{"formula": "HNEtMe adsorbed on α-quartz SiO2(0001) with 9.7 geminal silanols per nm²", "case": "coverage 0.70 per nm², reacted: C3H10N (with H from the surface, unbound)", "xc": "RPBE-D3//r2SCAN+rVV10", "remark": "the same calculation in r2SCAN+rVV10 missed its lab check; other products may be lower", "energy of reactive adsorption from the gas phase, negative for exothermic adsorption [eV]": -0.84}
{"formula": "H2S adsorbed on bare Si(100), with buckled dimers (p(2×2))", "case": "coverage 0.85 per nm², reacted: split into SH (on Si) and H (on Si), 1 S-H bond opened", "xc": "HSE06-D3//r2SCAN+rVV10", "remark": "the same calculation in r2SCAN+rVV10 missed its lab check; other products may be lower", "energy of reactive adsorption from the gas phase, negative for exothermic adsorption [eV]": -2.31}